Simulation summary

[r2SCAN meta-GGA] tetragonal Au2RuZr (P4/mmm): bulk resistivity × MFP, basal plane = 43.41 10⁻¹⁶ Ω m², ρλ product along [001] = 49.60 10⁻¹⁶ Ω m²
[PET-OMAD-S (machine-learned potential)] trigonal Hg2S3Se3Zn4 (P3m1), -1% strain applied along the [0001] axis (remark: without LO-TO splitting): highest-frequency Γ mode without LO–TO splitting = 330 cm^-1
[r2SCAN meta-GGA] rhombohedral AlAs6In6Sb (R3m), at 2 GPa: lowest zone-center optical phonon frequency (negative if imaginary) = 23.82 cm^-1
[r2SCAN meta-GGA] orthorhombic Au10TaV (Imm2) (remark: not the ground state): magnetic moment = 0.21 μ_B/atom
[TM] NbMoPd (P4/nmm), +2% biaxial strain in the (001) plane, other dimensions held: electronic density of states near the Fermi level (within about 0.2 eV) = 0.704 states/eV per atom, E_strained − E_unstrained = 18.66 meV atom⁻¹, ⟨σ∥⟩ (tension positive) = 9.439 GPa
[DFT (PBEsol)] monoclinic Mo5Ti3 (C2): theoretical band-gap energy = 0.00 eV
[DFT-LDA] rhombohedral Rh3Zr (R-3m): electronic density of states near the Fermi level (within about 0.4 eV) = 0.935 states/eV per atom
[r2SCAN meta-GGA] tetragonal Al3Ga3Ni4V2 (I4/mmm): mass per unit volume = 6.938 g/cm^3, average nearest-neighbor distance ⟨dNN⟩ = 2.516 Å, a = 3.851 Å, cell parameter along the c axis = 20.23 Å, mean bond length at the Al site for 13-fold coordination = 2.656 Å, mean bond length at the Ga site for 13-fold coordination = 2.657 Å
[DFT-LDA] hexagonal Cu2LaPt3 (P6/mmm), lattice parameters set to LaNi3Cu2 values: electronic density of states near the Fermi level (within about 0.2 eV) = 0.482 states/eV per atom
[DFT (PBEsol)] tetragonal Cs4Na4PoTe3 (I4mm): mean high-frequency relative permittivity = 4.594, directionally averaged long-wavelength refractive index = 2.143
[SevenNet-l3i5 (machine-learned potential)] monoclinic LuO7Si2Y (C2): transverse acoustic velocity vT in polycrystalline form = 3.525 km s⁻¹, Debye temperature from elastic wave velocities = 498.8 K
[HSE06 hybrid DFT] Zn5NiO6 (C2/m), +3% shear strain between [100] and [010]: lowest zone-center optical phonon frequency (negative if imaginary) = 134.2 cm^-1
[AM05] monoclinic Cd2Se3Sn2Te (Pm): ΔEf = -0.35 eV/atom
[r2SCAN meta-GGA] trigonal Pb3S4Se2Sn3 (P3m1), +1% strain applied along the [0001] axis: E_strained − E_unstrained = 0.384 meV atom⁻¹, axial stress under uniaxial loading (tensile positive) = 0.420 GPa
[HSE06 hybrid DFT] tetragonal BaGe2Ni2O7 (I4/mmm) (remark: not the ground state; without LO-TO splitting): highest-frequency Γ mode without LO–TO splitting = 721 cm^-1
[MACE-MPA-0 (machine-learned potential)] Ir2NiCuAl4 (Cmmm) (remark: without LO-TO splitting): highest-frequency Γ mode without LO–TO splitting = 380 cm^-1
[evGW@r2SCAN] rhombohedral NaH3N3C3O3Cl (R3m), biaxial ε∥ = -2.25%, (0001) plane (remark: doubtful: the step to a band edge, which was taken from another method's bands, may not hold here): theoretical lowest direct band-gap energy E_dir = 9.484 eV
[r2SCAN meta-GGA] tetragonal CGaMn4 (I422) (remark: not the ground state; doubtful): electronic density of states near the Fermi level (within about 0.2 eV) = 0.976 states/eV per atom
[PET-OMAD-S (machine-learned potential)] hexagonal AsBaCu (P-6m2): lowest zone-center optical phonon frequency (negative if imaginary) = 97.64 cm^-1
[HSE06 hybrid DFT] orthorhombic AuOSeY (Cmme): theoretical band-gap energy = 1.26 eV
[PET-OMat-S (machine-learned potential)] monoclinic KSe4TeTl (Cm), biaxial ε∥ = +0.8%, (001) plane: mean atomic volume = 31.6 A^3/atom
[DFT (PBEsol)] Na2TlInCl4 (P2/m): static dielectric constant κ = 15.0
[r2SCAN-L] tetragonal Ge3Si (P-4m2): mean atomic volume = 22.1 A^3/atom
[DFT (PBEsol)] TaNb3N4O4 (P1): mean atomic volume = 10.6 A^3/atom
[r2SCAN meta-GGA] orthorhombic AsGa3InPSb2 (Pmm2), -2% strain applied along the [001] axis: theoretical lowest direct band-gap energy E_dir = 0.239 eV
[DFT-LDA] BaPtF6 (R-3m) (remark: without LO-TO splitting): highest-frequency Γ mode without LO–TO splitting = 627 cm^-1
[DFT (PBEsol)] rhombohedral Al4In3P7 (R3m), +3.6% strain along [1-100], no Poisson relaxation: static dielectric constant κ = 12.2
[OFR2] ScGaAlN3 (P3m1), +0.5% uniaxial strain along [1-100]: mean atomic volume = 9.7 A^3/atom
[SevenNet-l3i5 (machine-learned potential)] rhombohedral AuClRb2 (R-3m): bulk elastic modulus = 13 GPa
[DFT (PBEsol)] tetragonal Ba2BrInO3 (P4/nmm), (001)-plane biaxial strain: +2%, cell clamped out of plane (remark: without LO-TO splitting): highest-frequency Γ mode without LO–TO splitting = 570 cm^-1
[DFT-LDA] orthorhombic GaN3Sc2 (Pmmn): ΔEf = -1.67 eV/atom
[HSE06 hybrid DFT] BaTl2 (Imma): lowest zone-center optical phonon frequency (negative if imaginary) = 25.44 cm^-1